An O atom (bonded to 3 Ga and 1 Zn; 3.11 Å from the defect) at an O vacancy (charge 0; the missing O was bonded to 2 Ga and 1 Zn; nearest metals Ga at 1.5 Å, Ga at 1.7 Å, Ga at 3.5 Å, Ga at 3.6 Å and Zn at 3.6 Å) in amorphous Ga-Zn oxide (Ga:Zn = 1:1) was studied in HSE06 on r2SCAN geometries (remark: such values missed their lab check; a learned potential made the glass; includes a lasting rearrangement of the glass), where its ¹⁷O QCC (C_Q) equals 4.11 MHz.
Within LAK on r2SCAN geometries, an O atom (bonded to 3 In; 3.87 Å from the defect) at interstitial H (charge -1; as H on metal; nearest metals Zn at 1.7 Å, Zn at 1.8 Å, Ga at 3.1 Å, Zn at 3.1 Å and Ga at 3.2 Å) in amorphous In-Ga-Zn oxide (In:Ga:Zn = 3:2:1) (remark: such values missed their lab check; a learned potential made the glass; usually not the lowest form at this charge) is found to have a ¹⁷O QCC (C_Q) of 5.27 MHz.
Within DFT (r2SCAN), an O atom (bonded to 1 In and 2 Zn at 1.96 to 2.01 Å) in amorphous mixed oxide of indium, gallium and zinc in the atomic proportions 3:1:1 (melt-quench model no. 7, without defects) (remark: such values missed their lab check; a learned potential made the glass) is found to have a ¹⁷O QCC (C_Q) of 5.49 MHz and a quadrupolar asymmetry parameter ηQ of 0.28.
Within LAK on r2SCAN geometries, an O atom (bonded to 2 In and 1 Ga; 3.71 Å from the defect) at interstitial H (charge -1; as H on metal; nearest metals In at 1.9 Å, In at 1.9 Å, Ga at 2.3 Å, In at 3.2 Å and Ga at 3.3 Å) in amorphous indium gallium oxide with an atomic In:Ga ratio of 2:1 (remark: such values missed their lab check; a learned potential made the glass; usually not the lowest form at this charge) is found to have a ¹⁷O QCC (C_Q) of 4.09 MHz.
Within DFT (r2SCAN), an O atom (bonded to 2 Ga and 1 Zn; to 2 Ga and 2 Zn without the defect; 2.92 Å from the defect) at an O vacancy with one H 3.7 Å away (charge -1; as H on metal; the missing O was bonded to 1 Ga and 3 Zn; the metals nearest to the vacant site are Ga at 1.3 Å, Ga at 1.7 Å, Zn at 2.3 Å, Zn at 3.3 Å and Zn at 3.4 Å) in amorphous mixed oxide of indium, gallium and zinc in the atomic proportions 1:3:6 (remark: such values missed their lab check; a learned potential made the glass; metals trap two of the electrons, and in HSE06 such forms are almost never as stable as charge +1) is found to have a ¹⁷O QCC (C_Q) of 5.03 MHz and a quadrupolar asymmetry parameter ηQ of 0.34.
Within LAK on r2SCAN geometries, an O atom (bonded to 3 Ga; 3.46 Å from the defect) (the lower in coupling of 2 such) at an O vacancy (charge +2; the missing O was bonded to 3 Ga; nearest metals Ga at 1.6 Å, Ga at 2.0 Å, Ga at 2.1 Å, Ga at 3.6 Å and Ga at 3.6 Å) in am-Ga₂O₃ (remark: such values missed their lab check; a learned potential made the glass; includes a lasting rearrangement of the glass) is found to have a ¹⁷O QCC (C_Q) of 5.67 MHz.
An O atom (neighbours Ga at 1.88 Å (which has 5 O), Ga at 2.08 Å (5 O), In at 2.17 Å (5 O), In at 2.34 Å (5 O); 1.56 Å from the defect) at an O vacancy (charge +2; the missing O was bonded to 2 In and 1 Ga; nearest metals Ga at 2.0 Å, In at 2.1 Å, In at 2.5 Å, In at 3.0 Å and In at 3.2 Å) in amorphous indium gallium oxide with an atomic In:Ga ratio of 1:2 was studied in DFT (r2SCAN) (remark: such values missed their lab check; a learned potential made the glass), where its ¹⁷O QCC (C_Q) equals 1.65 MHz and its quadrupolar asymmetry parameter ηQ equals 0.10.
An O atom (of a hydroxyl; neighbours Zn at 1.94 Å (which has 4 O), Zn at 2.08 Å (4 O), Zn at 2.26 Å (5 O); H at 0.996 Å; 1.0 Å from the defect) at interstitial H (charge -1; as a hydroxyl; nearest metals Zn at 2.3 Å, Zn at 2.3 Å, Zn at 2.5 Å, Zn at 2.6 Å and Zn at 2.8 Å) in amorphous mixed oxide of indium, gallium and zinc in the atomic proportions 2:1:3 was studied in LAK on r2SCAN geometries (remark: such values missed their lab check; a learned potential made the glass; metals trap two of the electrons, and in HSE06 such forms are almost never as stable as charge +1; includes a lasting rearrangement of the glass; the sign means little, as η is near 1), where its ¹⁷O QCC (C_Q) equals -4.29 MHz and its quadrupolar asymmetry parameter ηQ equals 0.91.
An O atom (bonded to 4 Zn; 2.81 Å from the defect) at an O vacancy (charge +2; the missing O was bonded to 4 Zn; nearest metals Zn at 1.9 Å, Zn at 2.0 Å, Zn at 2.1 Å, Zn at 2.9 Å and Zn at 3.3 Å) in amorphous indium zinc oxide with an atomic In:Zn ratio of 1:5 was studied in LAK on r2SCAN geometries (remark: such values missed their lab check; a learned potential made the glass), where its ¹⁷O QCC (C_Q) equals 2.47 MHz.
An O atom (bonded to 4 In; 2.94 Å from the defect) (the higher in coupling of 2 such) at an O vacancy holding two H (charge 0; as two H on metals; the missing O was bonded to 4 In; nearest metals In at 2.2 Å, In at 2.2 Å, In at 2.2 Å, In at 2.4 Å and In at 3.7 Å) in amorphous In-Ga oxide (In:Ga = 3:1) was studied in DFT (r2SCAN) (remark: such values missed their lab check; a learned potential made the glass), where its ¹⁷O QCC (C_Q) equals 2.05 MHz and its quadrupolar asymmetry parameter ηQ equals 0.73.
Within HSE06 on r2SCAN geometries, an O atom (bonded to 1 Ga and 2 Zn; 2.79 Å from the defect) at an O vacancy holding one H (charge -1; as H on metal; the missing O was bonded to 1 Ga and 2 Zn; nearest metals Zn at 1.3 Å, Zn at 2.0 Å, Ga at 2.7 Å, Ga at 3.2 Å and Ga at 3.4 Å) in amorphous gallium zinc oxide with an atomic Ga:Zn ratio of 1:2 (remark: such values missed their lab check; a learned potential made the glass; metals trap two of the electrons, and in HSE06 such forms are almost never as stable as charge +1) is found to have a ¹⁷O QCC (C_Q) of 4.72 MHz.
An O atom (bonded to 1 In and 2 Ga; 2.89 Å from the defect) at an O vacancy holding two H (charge 0; as two H on metals; the missing O was bonded to 3 Ga; nearest metals Ga at 1.9 Å, Ga at 2.0 Å, Ga at 2.1 Å, Ga at 3.7 Å and Ga at 3.9 Å) in amorphous In-Ga oxide (In:Ga = 1:5) was studied in HSE06 on r2SCAN geometries (remark: such values missed their lab check; a learned potential made the glass), where its ¹⁷O QCC (C_Q) equals 7.18 MHz.
Within HSE06 on r2SCAN geometries, an O atom (bonded to 3 In and 1 Zn at 2.04 to 2.22 Å) in amorphous mixed oxide of indium, gallium and zinc in the atomic proportions 5:1:6 (melt-quench model no. 5, without defects) (remark: such values missed their lab check; a learned potential made the glass) is found to have a ¹⁷O QCC (C_Q) of 2.58 MHz.
Within LAK on r2SCAN geometries, an O atom (bonded to 5 Zn; to 4 Zn without the defect; 3.26 Å from the defect) at an O vacancy (charge 0; the missing O was bonded to 1 Ga and 3 Zn; nearest metals Zn at 1.5 Å, Zn at 1.6 Å, Zn at 1.6 Å, Ga at 2.6 Å and Zn at 3.2 Å) in amorphous gallium zinc oxide with an atomic Ga:Zn ratio of 1:5 (remark: such values missed their lab check; a learned potential made the glass) is found to have a ¹⁷O QCC (C_Q) of 1.47 MHz.
An O atom (bonded to 4 In; 3.92 Å from the defect) at an O vacancy holding one H (charge +1; as H on metal; the missing O was bonded to 3 In; nearest metals In at 2.1 Å, In at 2.2 Å, In at 2.9 Å, In at 3.7 Å and In at 3.7 Å) in amorphous mixed oxide of indium, gallium and zinc in the atomic proportions 4:1:1 was studied in HSE06 on r2SCAN geometries (remark: such values missed their lab check; a learned potential made the glass), where its ¹⁷O QCC (C_Q) equals 4.71 MHz.
An O atom (bonded to 2 In and 2 Zn; 3.88 Å from the defect) at an O vacancy holding one H (charge -1; as H on metal; the missing O was bonded to 2 In and 2 Zn; nearest metals Zn at 1.9 Å, In at 2.1 Å, In at 2.3 Å, Zn at 2.7 Å and Zn at 3.2 Å) in amorphous indium zinc oxide with an atomic In:Zn ratio of 1:2 was studied in DFT (r2SCAN) (remark: such values missed their lab check; a learned potential made the glass; it may ionize in a larger cell; metals trap two of the electrons, and in HSE06 such forms are almost never as stable as charge +1), where its ¹⁷O QCC (C_Q) equals 1.46 MHz and its quadrupolar asymmetry parameter ηQ equals 0.62.
An O atom (bonded to 3 In and 1 Zn at 2.11 to 2.23 Å) in amorphous indium zinc oxide with an atomic In:Zn ratio of 5:1 (melt-quench model no. 6, without defects) was studied in HSE06 on r2SCAN geometries (remark: such values missed their lab check; a learned potential made the glass), where its ¹⁷O QCC (C_Q) equals 3.18 MHz.
Within DFT (r2SCAN), an O atom (neighbours Ga at 1.87 Å (which has 4 O), Ga at 1.99 Å (5 O), In at 2.06 Å (4 O); 3.91 Å from the defect) at an O vacancy (charge 0; the missing O was bonded to 3 Ga; nearest metals Ga at 1.4 Å, Ga at 1.9 Å, Ga at 2.3 Å, In at 3.4 Å and Ga at 3.7 Å) in amorphous In-Ga oxide (In:Ga = 1:1) (remark: such values missed their lab check; a learned potential made the glass) is found to have a ¹⁷O QCC (C_Q) of 5.28 MHz and a quadrupolar asymmetry parameter ηQ of 0.36.
Within HSE06 on r2SCAN geometries, an O atom (bonded to 1 Ga and 2 Zn; 3.74 Å from the defect) at an O vacancy (charge +2; the missing O was bonded to 2 Ga and 1 Zn; nearest metals Ga at 1.9 Å, Zn at 2.6 Å, Ga at 2.6 Å, Ga at 3.3 Å and Zn at 3.4 Å) in amorphous mixed oxide of indium, gallium and zinc in the atomic proportions 1:3:2 (remark: such values missed their lab check; a learned potential made the glass) is found to have a ¹⁷O QCC (C_Q) of 5.12 MHz.
An O atom (bonded to 1 Ga and 2 Zn; 3.63 Å from the defect) at an O vacancy (charge 0; the missing O was bonded to 2 In and 2 Zn; nearest metals Zn at 1.8 Å, In at 1.9 Å, Zn at 2.1 Å, In at 2.4 Å and Ga at 3.4 Å) in amorphous mixed oxide of indium, gallium and zinc in the atomic proportions 4:2:3 was studied in HSE06 on r2SCAN geometries (remark: such values missed their lab check; a learned potential made the glass), where its ¹⁷O QCC (C_Q) equals 4.72 MHz.
An O atom (bonded to 2 In and 2 Zn; to 2 In and 1 Zn without the defect; 2.66 Å from the defect) at an O vacancy with one H 3.4 Å away (charge -1; as H on metal; the missing O was bonded to 3 In and 1 Zn; the metals nearest to the vacant site are Ga at 1.6 Å, In at 1.7 Å, In at 2.4 Å, Zn at 3.0 Å and In at 3.6 Å) in amorphous mixed oxide of indium, gallium and zinc in the atomic proportions 2:1:1 was studied in HSE06 on r2SCAN geometries (remark: such values missed their lab check; a learned potential made the glass; metals trap two of the electrons, and in HSE06 such forms are almost never as stable as charge +1), where its ¹⁷O QCC (C_Q) equals -3.05 MHz.
Within DFT (r2SCAN), an O atom (bonded to 2 In and 2 Zn; 2.64 Å from the defect) at an O vacancy holding one H (charge +1; as H on metal; the missing O was bonded to 2 In and 2 Zn; nearest metals Zn at 1.9 Å, In at 2.0 Å, Zn at 2.3 Å, In at 2.4 Å and Ga at 3.4 Å) in amorphous phase of InGaZnO₄ (3 K/ps quench) (remark: such values missed their lab check; a learned potential made the glass; the sign means little, as η is near 1) is found to have a ¹⁷O QCC (C_Q) of 1.81 MHz and a quadrupolar asymmetry parameter ηQ of 0.93.
An O atom (bonded to 2 Ga and 1 Zn at 1.88 to 2.03 Å) in amorphous gallium zinc oxide with an atomic Ga:Zn ratio of 2:1 (melt-quench model no. 3, without defects) was studied in DFT (r2SCAN) (remark: such values missed their lab check; a learned potential made the glass), where its ¹⁷O QCC (C_Q) equals 5.65 MHz and its quadrupolar asymmetry parameter ηQ equals 0.09.
An O atom (bonded to 2 Ga and 1 Zn; 2.52 Å from the defect) at an O vacancy holding two H (charge +2; as one H on metal and a hydroxyl; the missing O was bonded to 3 Ga and 1 Zn; nearest metals Ga at 1.8 Å, Ga at 2.0 Å, Ga at 2.4 Å, Zn at 2.7 Å and Ga at 3.5 Å) in amorphous In-Ga-Zn oxide (In:Ga:Zn = 1:4:1) was studied in HSE06 on r2SCAN geometries (remark: such values missed their lab check; a learned potential made the glass), where its ¹⁷O QCC (C_Q) equals 6.33 MHz.